DFT results

α-alumina, Y-on-Al substitution adjacent to an Y-on-Al substitution, charge state -1, total spin 1/2, approximate point group C1
functional: HSE06
net spin on all the Al atoms: 0.08 electrons
net spin on all the O atoms: 0.37 electrons
net spin on all the Y atoms: 0.55 electrons